DFT results

Within r2SCAN+D3, OsBr3 (space group P63/mcm) is found to have a bulk elastic modulus of 19 GPa.
Nb3Sb (space group Pm-3n) was studied in r2SCAN, where its bulk elastic modulus equals 180 GPa.
RbNd₂PTe₂ (space group P3̄m1) was studied in r2SCAN+rVV10, where its bulk elastic modulus equals 42 GPa.
Pb₄Fe₃O₈Cl (space group P4/mbm) was studied in r2SCAN+U, where its bulk elastic modulus equals 91 GPa.
Within r2SCAN, Sc2Co3Si5 (space group C2/c) is found to have a bulk elastic modulus of 161 GPa.
CaNd2Os3Si9 (space group I4mm) was studied in r2SCAN, where its bulk elastic modulus equals 123 GPa.
Rb3GdMgHfO6 (space group C2) was studied in r2SCAN, where its bulk elastic modulus equals 92 GPa.
Rh2Ge3Te3 (space group Cc) was studied in r2SCAN+rVV10, where its bulk elastic modulus equals 94 GPa.